Simulation summary

| Formula | Symmetry | System | Functional | Result |
|---|---|---|---|---|
| Na2AuSb | R3m | - | r2SCAN+rVV10 | magnetic moment per atom 0.00 Bohr magnetons per atom |
| antifluorite dirhodium phosphide | - | - | PBEsol | 300 K nanowire resistivity for a square cross section 8 nm on a side 15.7 μΩ-cm |
| MgPd3H | Pm-3m | - | r2SCAN | ρph(300 K) along the best-conducting direction (r2SCAN) 29.09 μΩ-cm; ρ_max/ρ_min over crystal directions in r2SCAN 1; Ziman resistivity ρe-ph at T = 77 K (r²SCAN) 2.81 μΩ-cm; r2SCAN relative temperature coefficient of the electron-phonon resistivity, d(ln ρ)/dT, at 300 K 0.451 % per K; Drude relaxation time at 300 K (r2SCAN) 5.9 fs; r2SCAN plasma frequency 5.32 eV |
| lithium aluminum disulfide (LiAlS2) | R-3m | - | LDA | absorption length at 30.4 nm (TDDFT) 399.0 nm; absorption length at 58.4 nm (TDDFT) 18.7 nm; reflectance at a wavelength of 30.4 nm from time-dependent density functional theory 0.25 %; reflectance at a wavelength of 58.4 nm from time-dependent density functional theory 12.4 %; ratio of the absorption depth at 30.4 nm to that at 58.4 nm 21.3 |
| ZrIrSn | P-62m | wavelength: 633, thickness: 10 | r2SCAN+rVV10, for the best-conducting or the mean polarisation | lowest plasmon excitation energy (polarization-averaged or polarized along the best-conducting direction) 17.40 eV |
| Hf3Zr4Zn | P-6m2 | - | r2SCAN | volume 21.9 Å3/atom |
| ordered Rb0.4Na0.6NbO3 | R3c | - | r2SCAN+rVV10 | highest longitudinal piezoelectric stress constant 7.33 C m⁻²; dh 18.6 pC/N; highest piezoelectric coupling k² for thickness-longitudinal vibration 52.0 %; lowest eigenvalue of the piezoelectric strain tensor d_3jk (field along polar axis 3) 2.6 pC/N; maximum thickness-shear electromechanical coupling coefficient k² 85.3 %; highest e31,f of a substrate-clamped film 14.65 C m⁻² |
| Ac2GeI2 | R-3m | - | r2SCAN+D4 | computed band gap 0.69 eV |
| AlSF | P-6m2 | gap: HSE06, wavelength: 589, thickness: 500 | PBE with independent particles and HSE06's gap, where absorption reaches 1 per μm | photon energy at α = 1 × 10⁴ cm⁻¹ 4.60 eV |
| Na3AlP2 | Ibam | - | r2SCAN+rVV10 | computed Kane energy at the minimum direct band gap 1.47 eV; computed optical absorption edge minus bandgap 0.42 eV |
| LiGeClF2 | P2_1/m | - | r2SCAN+rVV10 | magnetic moment per atom 0.00 Bohr magnetons per atom |
| Sr(PF6)Cl | P4/nmm | - | r2SCAN | signed distance to the hull of all other phases (positive above) 8 meV per atom |
| IrB | Cmcm | - | r2SCAN | density ρ 14.66 g/cm³; E_coh 6.92 eV atom⁻¹; DOS at the Fermi level 0.11 per eV per atom |
| monoclinic Cu2SiS3 | Cc | - | r2SCAN | electron band mass 0.30 m_0 |
| KAgSb | P4/nmm | - | r2SCAN | formation enthalpy -0.29 eV atom⁻¹ |
| Cs3H(SH)2 | C2/m | gap: HSE06, wavelength: 589, thickness: 500 | r2SCAN+rVV10 with independent particles and HSE06's gap | variation of the optical absorption onset with polarisation 0.19 eV; α at λ = 589 nm 0.00 per μm; electronic contribution to the relative permittivity at the independent-particle level 3.32; reciprocal dispersive power 21.0 |